Within DFT-PBEsol, Hg2MgSTe2 in Cm, #8 is found to have a shear modulus (Hill average) of 13.63 GPa, a Young's modulus (Hill average) of 37.04 GPa, a Poisson's ratio (Hill average) of 0.359, a longitudinal speed of sound in a polycrystal of 3.099 km/s, a transverse speed of sound in a polycrystal of 1.453 km/s and an elastic Debye temperature of 155.8 K.

Within DFT-r2SCAN, HgAlTeI in P3m1, #156 is found to have a calculated band gap of 2.22 eV.

Within DFT-HSE06, NiTa in P4/nmm, #129 is found to have a lowest optical phonon at the zone centre (negative if imaginary) of 145.0 cm⁻¹.

CdGdPtGe2 in I-4m2, #119 was studied in DFT-r2SCAN, where its net magnetic moment equals 1.41 μB per atom.

Mg2LaY3 in P4/mmm was studied in PET-OMat-S (machine-learned potential), where its highest zone-centre vibration of the computed cell equals 211.4 cm⁻¹ and its energy of mixing from MgLa2 and MgY2 in the P4/mmm structure equals 4.502 meV/atom.

Within DFT-r2SCAN, HfIrRh2 in P4/mmm, #123 is found to have a formation energy of -0.80 eV per atom.

Within DFT-r2SCAN, BaN2 in I4/mmm, #139 is found to have a density of 4.976 g/cm³, a mean distance to the nearest neighbour of 1.721 Å, a lattice constant a of 4.082 Å, a lattice constant c of 6.623 Å and a mean distance from the Ba site to its 10 nearest neighbours of 2.900 Å.

Within DFT-PBEsol, Rb4SiCN4 in C2/m (on the lattice of K4SiCN4) is found to have a calculated band gap of 1.47 eV.

Within DFT-HSE06, beta-Sn (+1% biaxial strain in the (110) plane) is found to have a lowest optical phonon at the zone centre (negative if imaginary) of 47.61 cm⁻¹.

Within DFT-PBEsol, chalcopyrite-type ZnSnSb2 is found to have a volume of 31.0 Å³ per atom.

Within GAM, Sr4BiTe2Br in I4/mmm, #139 is found to have a mean electron effective mass of 0.16 electron masses.

Within DFT-PBEsol, double perovskite Ba2MgWO6 in Fm-3m, #225 is found to have a formation energy of -2.88 eV per atom.

ZrPtGa in P6_3/mmc, #194 (+1.5% uniaxial strain along [11-20]) was studied in rev-vdW-DF2, where its calculated band gap equals 0.00 eV.

Within DD-r2SCANH, CsRb2KH4 in P4/mmm is found to have a calculated band gap of 4.77 eV.

MgAl2Se4 in I422, #97 was studied in DFT-PBEsol (remark: doubtful), where its mean electronic relative permittivity equals 8.128 and its long-wavelength refractive index (mean over directions) equals 2.851.

LaAuCdSb2 in P3m1, #156 was studied in AM05, where its formation energy equals -0.51 eV per atom.

Ca2TiPtO6 in I4/m was studied in MACE-MPA-0 (machine-learned potential), where its formation energy equals -2.47 eV per atom.

PbZn3SSe3 in P3m1, #156 (on the lattice of CdZn3SSe3) was studied in DFT-PBEsol (remark: without LO-TO splitting), where its highest zone-center phonon frequency equals 325 cm⁻¹.

Within MS0, ScHfZnIn in P4mm, #99 is found to have a density of states within about 0.2 eV of the Fermi level of 0.682 states/eV per atom and a mean Fermi velocity of 2.623 10⁵ m/s.

Pd4Pt2Ge3 in Amm2, #38 was studied in PET-OMat-S (machine-learned potential), where its bulk modulus equals 160 GPa.

Within N12, ordered Hg0.5Zn0.5Te in I-42d, #122 (at 1.5 GPa) is found to have a volume of 30.5 Å³ per atom.

Within DFT-r2SCAN, Cs2PoCl6 in Fm-3m, #225 is found to have a formation energy of -1.63 eV per atom.

CsAuS2 in P4/mbm was studied in BEEF-vdW, where its mean electron effective mass equals 0.70 electron masses.

Ir3PtSn8 in Pm-3m, #221 was studied in WC (remark: doubtful), where its density of states within about 0.4 eV of the Fermi level equals 0.361 states/eV per atom.